DFT results

GaAlSb2 in R3m
functional: LDA
energy per atom referenced to the P-4m2 structure: -2.26 meV per atom

trigonal GaAlN2 in P3m1, trigonal
functional: SCAN
remark: doubtful: it includes the strain energy of another functional's geometry
energy per atom referenced to the P-4m2 structure: -5.92 meV per atom